Task: estimate the HSE06 result for tetragonal Al4MgAgLa [P4/mmm, No. 123] (lattice parameters set to LaAgMgIn4 values).
Answer: lowest zone-centre optic mode frequency (negative when imaginary) 46.07 1/cm

Task: estimate the r²SCAN result for HgGa4As4Te [R3m].
Answer: lowest zone-centre optic mode frequency (negative when imaginary) 14.29 1/cm

Q: What does r²SCAN give for tetragonal Zn4Ni3Hf [I4/mmm, No. 139] (lattice parameters set to HfTi3Zn4 values) (remark: without LO-TO splitting)?
A: The highest optical phonon frequency at Γ is 213 1/cm.

Q: What does PBEsol give for VPt2Ni2 [C2/m]?
A: The mean atomic volume is 12.7 A^3/atom.

Task: estimate the PET-OMAD-S (machine-learned potential) result for tetragonal V2LaSi2C [P4/mmm, No. 123].
Answer: elastic modulus C44 92.19 GPa, νH 0.240, vL (polycrystal) 6.789 km/s, vt (polycrystal) 3.973 km/s and Debye temperature from elastic constants 532.1 K

Q: What does PBEsol give for RbBiSe2 [R-3m]?
A: The theoretical band gap Eg is 1.05 eV.

Q: What does LDA give for hexagonal YP2 [P6/mmm, No. 191] (remark: without LO-TO splitting)?
A: The highest optical phonon frequency at Γ is 215 1/cm.

Task: estimate the PET-OMat-S (machine-learned potential) result for tetragonal Zn2IrMg [I-4m2, No. 119].
Answer: formation energy -0.27 eV per atom

Q: What does SevenNet-0 (machine-learned potential) give for Hf4PdCu [P4/mmm]?
A: The formation energy is -0.32 eV per atom.

Q: What does HSE06+D3(BJ) give for AuPS2 [Cm]?
A: The theoretical direct band gap is 1.229 eV.

Task: estimate the r²SCAN result for monoclinic ZrRb2Cl2I4 [C2/m, No. 12].
Answer: mean atomic volume 38.8 A^3/atom

Task: estimate the r2SCAN+D3(BJ) result for tetragonal CuKO [I4/mmm, No. 139] (-1.5% equibiaxial strain in (001)).
Answer: energy relative to the unstrained structure 2.455 meV atom⁻¹ and average in-plane stress (tensile positive) -1.417 GPa

Q: What does HSE06 give for AlB2N3 [I-4m2] (at 1.5 GPa)?
A: The theoretical direct band gap is 5.011 eV.

Task: estimate the LDA result for hexagonal Co3Si [P63/mmc, No. 194].
Answer: lowest zone-centre optic mode frequency (negative when imaginary) 29.13 1/cm

Q: What does v2-sregTM give for Ru3Pt [Pm-3m]?
A: The near-Fermi-level density of states (DOS, window half-width ≈ 0.4 eV) is 1.048 states/eV per atom.

Q: What does HSE06 give for monoclinic Cu2SiTe3 [Cm, No. 8]?
A: The mean atomic volume is 26.3 A^3/atom.